CdSiN2 in I-42d, +1.2% biaxial strain in the (001) plane by DFT-HSE06 -> lattice strain Δd/d_0 of the (001) planes -1.657 %
Rb2NbBr2I4 in C2/m, No. 12, +1.5% [100] uniaxial strain by DFT-PBEsol -> computed E_gap 0.00 eV